Sn2Pt3S3Se7 (P3m1), neutral Se vacancy (site 4 of 7), 45-atom cell / rVV10 / DOS near EF (about ±0.4 eV) 0.239 states/eV per atom
hexagonal HfNiAl (P-62m, #189), neutral V_Ni (9-fold site), 27-atom cell, from the pure elements / r2SCAN / E_form 2.55 eV
tetragonal PtNi5Se8 (I-4m2, #119), neutral Se_i, 28-atom cell, from the pure elements / LDA (remark: doubtful: it includes the strain energy of another functional's geometry) / E_form 1.61 eV
Ta4Ir5 (I4/mmm), Ag substituting for Ir (next to 6 Ir and 6 Ta), 1 in 15 / r²SCAN+rVV10 / DOS near EF (about ±0.4 eV) 0.640 states/eV per atom
rhombohedral ZrNb5N6 (R32, #155), neutral Nb_Zr, 48-atom cell, from the pure elements / PBEsol / E_form 1.00 eV
orthorhombic distrontium copper trioxide (Sr2CuO3) (Immm, #71) / PBEsol / DOS near EF (about ±0.4 eV) 0.124 states/eV per atom
FeAs, (001) film, about 9 Å thick, with P for the outermost As / r2SCAN / net magnetization 0.86 μ_B/atom
monoclinic Sr2ScAgTe4 (P2/m, #10) / MN15-L / hole conductivity effective mass (directional harmonic mean) 0.416 mₑ